silver aluminium diselenide (Amm2, no. 38) / MACE-MPA-0 (machine-learned potential) / formation energy -0.49 eV/atom
SnHgLi2S2Te2 (C2, no. 5) / HSE06 / shortest Li–neighbor distance in the first coordination shell 2.425 Å / longest Li–neighbour distance in the first coordination sphere 2.780 Å
Cu3CoTa4Nb4Ti4 (P-43m, no. 215) / MACE-MPA-0 (machine-learned potential) (remark: without LO-TO splitting) / highest-frequency Γ mode without LO–TO splitting 206 cm-1
Cd5ZnS3Se3 (P3m1) / SevenNet-l3i5 (machine-learned potential) / volume per atom 27.0 Å³ per atom